First-principles data

When LiLaF4 in P-6m2, hexagonal is calculated with PBE+D3(BJ), the volume is 12.3 Å³ per atom.

When ordered Sc2Se0.75Te0.25 in P3m1, trigonal is calculated with DFT (LDA), the volume is 21.9 Å³ per atom.

When ordered In0.25Ga0.25Al0.5P in R3m, rhombohedral (biaxial ε_∥ = -0.75%, (10-10) plane) is calculated with GFN1-xTB (tight binding), the volume is 22.6 Å³ per atom.

We ran DFT-r2SCAN on CoInSn2 in P-6m2, hexagonal and found that its volume is 21.9 Å³ per atom.